Simulation summary

Compound	Symmetry	Functional	Remark	Bulk modulus [GPa]
Mn8Co	I4/mmm	MEAM (force field)	not the ground state	143